At the HSE06 (partly with r²SCAN force constants) + T-matrix and Boltzmann transport level, a gallium dopant on a silicon site (Ga_Si) in β-silicon carbide (q = -1, n_def = 1 × 10²⁰ cm⁻³, no scattering by free carriers) (remark: the same calculation in r2SCAN missed its lab check on dopants that give free carriers; the defect's scattering is probably a little low; may not be converged in the phonon mesh) shows a lattice thermal conductivity reduction at 300 K of 52 % and a 300 K thermal resistivity rise due to defects of 2.0 m K/kW.